DFT results

crystal  symmetry  system  method  remark  result
fluorinated (111) surface of cubic bixbyite In2O3, 3.4 F atoms/nm²  -  reaction In* + 3 F* + Hdmae(g) → In vacancy + InF2(dmae)(g) + HF(g) (dmae = 2-dimethylaminoethoxide) at a top In atom (originally bonded to 3 O and 3 F), 1.78 nm² cell  RPBE//r2SCAN+rVV10  r2SCAN+rVV10 missed its lab check on which materials etch  overall reaction energy per atom removed 3.38 eV
ruthenium (10-10) surface, bare before adsorption, with 13.1 × 10¹⁴ H atoms/cm² adsorbed  -  reaction 1/2 H2(g) → H(surface), 0.92 nm² cell  rev-vdW-DF2//r2SCAN+rVV10  r2SCAN+rVV10 missed its lab check; r2SCAN+rVV10's magnetism here may be an artefact  average ΔE of reaction over the coverage range from zero to the present coverage -0.54 eV; mean ΔE_rxn from 8.7 nm⁻² up to this coverage -0.46 eV
(001)-oriented polar orthorhombic Hf0.5Zr0.5O2 (space group Pca2_1) between short-circuited nitrogen-terminated TiN(111) electrodes  -  8 cation planes thick, ordered alloy, rock-salt TiN strained to fit the film, abrupt single-domain model, polarization counted from cubic fluorite, with 1/2 O removed for each outermost cation at its top interface, at the bottom electrode  PBEsol on r2SCAN+rVV10 geometries  the same calculation in r2SCAN+rVV10 missed its lab check; an electrode reconstructed; includes any change in the interface's bonding  change in electron Schottky barrier height on polarization reversal (P away from minus toward the electrode) -1.69 eV
one adsorbed Ni atom on a (110)-oriented Mo substrate compressed by 1.5% along both in-plane directions  -  -  transition-state theory on r2SCAN+rVV10  not checked against measurements  rate constant k_hop(25 °C) per path, easiest direction 110000 s⁻¹; rate constant k_hop(100 °C) per path, easiest direction 2.9e+06 s⁻¹; rate constant k_hop(250 °C) per path, easiest direction 1.3e+08 s⁻¹; rate constant k_hop(400 °C) per path, easiest direction 1e+09 s⁻¹
SiO2(101) (α-cristobalite, 4.9 single silanols/nm²)  -  band of the symmetric Si-C stretch of CH3 bonded to Si (mixed with the symmetric Si-O stretch of O bonded to two Si; one mode per cell) at the reacting site before the step O-SiMe3* + AlMe3 → O-AlMe2* + SiMe4 (earlier: SiMe3(NMe2) binds at O-H and loses NMe2 as HNMe2), 1.6 nm² cell  rev-vdW-DF2  -  average length of the stretching bonds 1.871 angstrom
ZnTe  F-43m  complex of a P substitutional on Te and an interstitial H atom, charge 0, C3v symmetry, further mode above the host's phonon bands: the only one calculated, largest on a Zn with 1 H and 3 Te as neighbours  r²SCAN  the defect has a further local mode, which wasn't calculated  ω_harm 212 cm^-1
a-Ga-Zn-O (cation ratio Ga:Zn = 5:1)  -  Ga atom (bonded to 5 O; 3.20 Å from the defect) at interstitial H (charge -1; as a hydroxyl; nearest metals Ga at 2.4 Å, Ga at 2.6 Å, Zn at 2.7 Å, Ga at 3.0 Å and Ga at 3.2 Å)  HSE06 on r2SCAN geometries  such values missed their lab check; a learned potential made the glass; metals trap two of the electrons; includes a lasting rearrangement of the glass  C_Q(⁷¹Ga) 6.4 MHz
a-In-Zn-O (cation ratio In:Zn = 2:1)  -  Zn atom (bonded to 5 O at 1.97 to 2.14 Å), defect-free, quenched sample 3  HSE06 on r2SCAN geometries  such values missed their lab check; a learned potential made the glass  C_Q (e²qQ/h) of ⁶⁷Zn 10.2 MHz
single W adatom on Al(111) with In in a quarter of its top layer  -  -  transition-state theory on RPBE  not checked against measurements; the search for paths was incomplete; a lower route may have been missed; the adatom is metastable, as it's lower once it enters or rearranges the surface; a saddle lies slightly off the traced path; functionals disagree on its spin; the added element's arrangement is assumed; the prefactor is assumed, and may be tenfold off  rate constant k_hop(25 °C) per path, easiest direction 0.79 s⁻¹; rate constant k_hop(100 °C) per path, easiest direction 390 s⁻¹; rate constant k_hop(250 °C) per path, easiest direction 490000 s⁻¹; rate constant k_hop(400 °C) per path, easiest direction 2.7e+07 s⁻¹
a-In-Ga-O (cation ratio In:Ga = 1:2)  -  O atom (bonded to 2 In and 1 Ga; 3.54 Å from the defect) at interstitial H (charge -1; as H on metal; nearest metals In at 1.9 Å, In at 2.0 Å, Ga at 3.2 Å, Ga at 3.2 Å and In at 3.5 Å)  r²SCAN  not checked against measurements; a learned potential made the glass; usually not the lowest form at this charge; includes a lasting rearrangement of the glass; without the cell's charged background, about 0.2 eV higher per unit of positive charge; with the core hole its sign may differ  initial-state chemical shift of the O 1s binding energy from its mean in the defect-free film -0.20 eV; initial-state O 1s core-level shift (CLS) from the same atom's binding energy in the pristine structure 0.04 eV
ZrO2  P42/nmc  decohesion between adjacent (001) planes, tetragonal structure, cut between atomic planes 0.56 Å apart, with O outermost on both sides, reconstructed in a cell of 3.60 × 7.20 Å  PBEsol on rescaled r2SCAN geometries  not checked against measurements  relaxed cleavage energy (sum over both faces, most stable structure found in r2SCAN) 2.65 J/m^2
rutile TiO2  P42/mnm  Co substitutional on Ti, net spin 1 μB at charge 0 and 2 μB at charge -1, in a metastable form at charge -1  r²SCAN  the same atoms are lower as another defect; a lower electronic state was found; depends on the cell's size; such energies were too low in their lab check  Eem for electron capture at q = 0 (vertical, if radiative) 0.65 eV